Simulation summary

r2SCAN meta-GGA gives PuNi₂K₂S₄ in C2/m a V_zz(K) of -1.20 ×10²¹ V/m², an asymmetry parameter of the electric field gradient at K of 0.28, an absolute value of the nuclear quadrupole coupling constant of potassium of 1.75 MHz, a position of the highest-frequency peak in the potassium NQR spectrum of 0.885 MHz, a V_zz(Ni) of 4.34 ×10²¹ V/m² and an asymmetry parameter of the electric field gradient at Ni of 0.14.
r2SCAN meta-GGA gives Rh₃TaLa₂Ge₄ in P4̄m2 a V_zz(La) of 3.13 ×10²¹ V/m², an asymmetry parameter of the electric field gradient at La of 0.71, an absolute value of the nuclear quadrupole coupling constant of lanthanum of 15.6 MHz, a position of the highest-frequency peak in the lanthanum NQR spectrum of 3.16 MHz, a V_zz(Ta) of 4.67 ×10²¹ V/m² and an asymmetry parameter of the electric field gradient at Ta of 0.00.
r2SCAN meta-GGA gives Zn₃Ag₂Gd in P6/mmm a V_zz(Gd) of 7.71 ×10²¹ V/m², an asymmetry parameter of the electric field gradient at Gd of 0.00, an absolute value of the nuclear quadrupole coupling constant of gadolinium of 237 MHz, a position of the highest-frequency peak in the gadolinium NQR spectrum of 118 MHz, a V_zz(Ag) of -6.12 ×10²¹ V/m² and an asymmetry parameter of the electric field gradient at Ag of 0.00.
r2SCAN meta-GGA gives SnPd₂Sr₂ in Fdd2 a V_zz(Sr) of -5.55 ×10²¹ V/m², an asymmetry parameter of the electric field gradient at Sr of 0.55, an absolute value of the nuclear quadrupole coupling constant of strontium of 41.0 MHz, a position of the highest-frequency peak in the strontium NQR spectrum of 6.66 MHz, a V_zz(Pd) of -11.7 ×10²¹ V/m² and an asymmetry parameter of the electric field gradient at Pd of 0.74.
r2SCAN+rVV10 gives TlPb2InBr6 in R3 a V_zz(Tl) of 3.90 ×10²¹ V/m², an asymmetry parameter of the electric field gradient at Tl of 0.00, a V_zz(In) of 0.20 ×10²¹ V/m², an asymmetry parameter of the electric field gradient at In of 0.00, an absolute value of the nuclear quadrupole coupling constant of indium of 3.82 MHz and a position of the highest-frequency peak in the indium NQR spectrum of 0.636 MHz.
r2SCAN meta-GGA gives Sc₃Y₄ in R3̄ a V_zz(Sc) of 0.60 ×10²¹ V/m², an asymmetry parameter of the electric field gradient at Sc of 0.21, an absolute value of the nuclear quadrupole coupling constant of scandium of 3.19 MHz and a position of the highest-frequency peak in the scandium NQR spectrum of 0.681 MHz.
r2SCAN meta-GGA gives Al₁₂CrMg₁₆ in R3m a V_zz(Cr) of 0.80 ×10²¹ V/m², an asymmetry parameter of the electric field gradient at Cr of 0.07, an absolute value of the nuclear quadrupole coupling constant of chromium of 2.90 MHz and a position of the highest-frequency peak in the chromium NQR spectrum of 1.45 MHz.
r2SCAN+U gives CrPbNaF₆ in P3̄1c a V_zz(Cr) of 0.136 ×10²¹ V/m², an asymmetry parameter of the electric field gradient at Cr of 0.00, an absolute value of the nuclear quadrupole coupling constant of chromium of 0.493 MHz, a position of the highest-frequency peak in the chromium NQR spectrum of 0.246 MHz, a V_zz(F) of 8.42 ×10²¹ V/m² and an asymmetry parameter of the electric field gradient at F of 0.32.
r2SCAN meta-GGA predicts that HgTh₂ in I4/mcm has a V_zz(Th) of -45.5 ×10²¹ V/m², an asymmetry parameter of the electric field gradient at Th of 0.03, an absolute value of the nuclear quadrupole coupling constant of thorium of 3425 MHz and a position of the highest-frequency peak in the thorium NQR spectrum of 1027 MHz.
r2SCAN meta-GGA gives SnZnZr₆ in Pm3̄ a V_zz(Zr) of 10.0 ×10²¹ V/m², an asymmetry parameter of the electric field gradient at Zr of 0.18, an absolute value of the nuclear quadrupole coupling constant of zirconium of 42.7 MHz, a position of the highest-frequency peak in the zirconium NQR spectrum of 12.7 MHz, a V_zz(Zn) of 0.00 ×10²¹ V/m² and a V_zz(Sn) of 0.00 ×10²¹ V/m².
r2SCAN meta-GGA gives Ga4As3N in P-43m a V_zz(Ga) of 0.47 ×10²¹ V/m², an asymmetry parameter of the electric field gradient at Ga of 0.00, an absolute value of the nuclear quadrupole coupling constant of gallium of 1.95 MHz, a position of the highest-frequency peak in the gallium NQR spectrum of 0.975 MHz, a V_zz(As) of -8.11 ×10²¹ V/m² and an asymmetry parameter of the electric field gradient at As of 0.00.
r2SCAN meta-GGA predicts that BaZnAm2S5 in I4/mcm has a V_zz(Ba) of -2.62 ×10²¹ V/m², an asymmetry parameter of the electric field gradient at Ba of 0.00, an absolute value of the nuclear quadrupole coupling constant of barium of 15.0 MHz, a position of the highest-frequency peak in the barium NQR spectrum of 7.49 MHz, a V_zz(Zn) of -2.91 ×10²¹ V/m² and an asymmetry parameter of the electric field gradient at Zn of 0.00.
r2SCAN meta-GGA predicts that La3Pd6Zn2 in Im-3m has a V_zz(La) of 10.9 ×10²¹ V/m², an asymmetry parameter of the electric field gradient at La of 0.00, an absolute value of the nuclear quadrupole coupling constant of lanthanum of 54.4 MHz, a position of the highest-frequency peak in the lanthanum NQR spectrum of 11.7 MHz, a V_zz(Pd) of 13.4 ×10²¹ V/m² and an asymmetry parameter of the electric field gradient at Pd of 0.71.
r2SCAN meta-GGA gives Au₃Cu₂Pd₃ in Pmmm a V_zz(Cu) of -0.35 ×10²¹ V/m², an asymmetry parameter of the electric field gradient at Cu of 0.10, an absolute value of the nuclear quadrupole coupling constant of copper of 1.85 MHz and a position of the highest-frequency peak in the copper NQR spectrum of 0.925 MHz.
r2SCAN+U gives NbFeSr₂O₆ in P4/mmm a V_zz(Nb) of 7.22 ×10²¹ V/m², an asymmetry parameter of the electric field gradient at Nb of 0.01, an absolute value of the nuclear quadrupole coupling constant of niobium of 55.8 MHz and a position of the highest-frequency peak in the niobium NQR spectrum of 9.30 MHz.
r2SCAN meta-GGA predicts that Ti₅As₂S in Pbam has a V_zz(As) of -5.43 ×10²¹ V/m², an asymmetry parameter of the electric field gradient at As of 0.77, an absolute value of the nuclear quadrupole coupling constant of arsenic of 40.9 MHz, a position of the highest-frequency peak in the arsenic NQR spectrum of 22.4 MHz, a V_zz(S) of -2.15 ×10²¹ V/m² and an asymmetry parameter of the electric field gradient at S of 0.36.
r2SCAN meta-GGA predicts that W₂YbLiO₈ in P2/c has a V_zz(Li) of 0.095 ×10²¹ V/m², an asymmetry parameter of the electric field gradient at Li of 0.79, an absolute value of the nuclear quadrupole coupling constant of lithium of 0.092 MHz, a position of the highest-frequency peak in the lithium NQR spectrum of 0.051 MHz, a V_zz(W) of 24.4 ×10²¹ V/m² and an asymmetry parameter of the electric field gradient at W of 0.89.
r2SCAN meta-GGA gives AlAu₃Ba₃ in C2/m a V_zz(Al) of 1.29 ×10²¹ V/m², an asymmetry parameter of the electric field gradient at Al of 0.26, an absolute value of the nuclear quadrupole coupling constant of aluminum of 4.58 MHz and a position of the highest-frequency peak in the aluminum NQR spectrum of 1.35 MHz.
r2SCAN meta-GGA gives IrNb₂Ti in P4₂/mmc a V_zz(Ti) of 3.05 ×10²¹ V/m², an asymmetry parameter of the electric field gradient at Ti of 0.00, an absolute value of the nuclear quadrupole coupling constant of titanium of 18.2 MHz, a position of the highest-frequency peak in the titanium NQR spectrum of 3.90 MHz, a V_zz(Nb) of 11.9 ×10²¹ V/m² and an asymmetry parameter of the electric field gradient at Nb of 0.06.
r2SCAN+rVV10 predicts that NbTe₅ in Cmcm has a V_zz(Nb) of -2.89 ×10²¹ V/m², an asymmetry parameter of the electric field gradient at Nb of 0.16, an absolute value of the nuclear quadrupole coupling constant of niobium of 22.3 MHz and a position of the highest-frequency peak in the niobium NQR spectrum of 3.71 MHz.
r2SCAN+U predicts that VIn₂O₅ in Pna2₁ has a V_zz(V) of 5.46 ×10²¹ V/m², an asymmetry parameter of the electric field gradient at V of 0.44, an absolute value of the nuclear quadrupole coupling constant of vanadium of 6.87 MHz and a position of the highest-frequency peak in the vanadium NQR spectrum of 1.44 MHz.
r2SCAN meta-GGA predicts that Au₃MgBa₆ in P2₁/m has a V_zz(Mg) of -0.47 ×10²¹ V/m², an asymmetry parameter of the electric field gradient at Mg of 0.45, an absolute value of the nuclear quadrupole coupling constant of magnesium of 2.26 MHz and a position of the highest-frequency peak in the magnesium NQR spectrum of 0.653 MHz.
r2SCAN meta-GGA predicts that Zr2AgGa3 in Cm has a V_zz(Ag) of 4.56 ×10²¹ V/m² and an asymmetry parameter of the electric field gradient at Ag of 0.62.
r2SCAN meta-GGA gives Fe3Al9Si in P63/mmc a V_zz(Fe) of -2.83 ×10²¹ V/m², an asymmetry parameter of the electric field gradient at Fe of 0.76, a V_zz(Si) of -3.51 ×10²¹ V/m² and an asymmetry parameter of the electric field gradient at Si of 0.00.
r2SCAN meta-GGA predicts that Al₂TaHf in P4/mmm has a V_zz(Hf) of 14.8 ×10²¹ V/m², an asymmetry parameter of the electric field gradient at Hf of 0.00, an absolute value of the nuclear quadrupole coupling constant of hafnium of 1207 MHz, a position of the highest-frequency peak in the hafnium NQR spectrum of 259 MHz, a V_zz(Ta) of 14.0 ×10²¹ V/m² and an asymmetry parameter of the electric field gradient at Ta of 0.00.
r2SCAN+rVV10 gives Cs3CeBi2S6 in C2/m a V_zz(Bi) of -1.38 ×10²¹ V/m², an asymmetry parameter of the electric field gradient at Bi of 0.03, an absolute value of the nuclear quadrupole coupling constant of bismuth of 14.1 MHz and a position of the highest-frequency peak in the bismuth NQR spectrum of 2.35 MHz.
r2SCAN meta-GGA predicts that Ni₄Sc₃Ge₄ in Immm has a V_zz(Ni) of -2.93 ×10²¹ V/m², an asymmetry parameter of the electric field gradient at Ni of 0.57, an absolute value of the nuclear quadrupole coupling constant of nickel of 11.5 MHz and a position of the highest-frequency peak in the nickel NQR spectrum of 6.04 MHz.
r2SCAN+rVV10 gives Na8As2Te in Immm a V_zz(As) of -3.71 ×10²¹ V/m², an asymmetry parameter of the electric field gradient at As of 0.40, an absolute value of the nuclear quadrupole coupling constant of arsenic of 27.9 MHz, a position of the highest-frequency peak in the arsenic NQR spectrum of 14.3 MHz, a V_zz(Te) of 5.84 ×10²¹ V/m² and an asymmetry parameter of the electric field gradient at Te of 0.05.
r2SCAN meta-GGA predicts that Cd₂HgTl₃F₉ in P3̄m1 has a V_zz(Cd) of -0.16 ×10²¹ V/m² and an asymmetry parameter of the electric field gradient at Cd of 0.00.
r2SCAN+U predicts that V₃CoO₈ in Iba2 has a V_zz(Co) of 8.89 ×10²¹ V/m², an asymmetry parameter of the electric field gradient at Co of 0.52, an absolute value of the nuclear quadrupole coupling constant of cobalt of 90.2 MHz and a position of the highest-frequency peak in the cobalt NQR spectrum of 18.8 MHz.
r2SCAN meta-GGA predicts that Sn₂GaCa in I4/mmm has a V_zz(Ca) of -0.12 ×10²¹ V/m², an asymmetry parameter of the electric field gradient at Ca of 0.00, an absolute value of the nuclear quadrupole coupling constant of calcium of 0.117 MHz, a position of the highest-frequency peak in the calcium NQR spectrum of 0.025 MHz, a V_zz(Ga) of 4.84 ×10²¹ V/m² and an asymmetry parameter of the electric field gradient at Ga of 0.00.
r2SCAN meta-GGA gives double perovskite AlNaK₂H₆ a V_zz(K) of 0.00 ×10²¹ V/m², a V_zz(Na) of 0.00 ×10²¹ V/m², a V_zz(Al) of 0.00 ×10²¹ V/m², a V_zz(H) of 0.65 ×10²¹ V/m², an asymmetry parameter of the electric field gradient at H of 0.00 and an absolute value of the nuclear quadrupole coupling constant of hydrogen of 0.045 MHz.